Computed values

Cu$_{2}$STe [P4mm, tetragonal], Sb-on-S substitution, 12.5% Sb | PBE+D3(BJ) | lattice constant a 3.682 Å | lattice constant c 5.509 Å | mean distance from the doped site to its 4 nearest neighbours 2.672 Å | change in volume per atom 1.900 %
AsGa$_{4}$N$_{3}$ [P$\bar{4}$3m, cubic], Si-on-Ga substitution, 1 in 16 | PBEsol | lattice constant a 4.785 Å | mean distance from the doped site to its 4 nearest neighbours 1.918 Å | change in volume per atom -0.889 %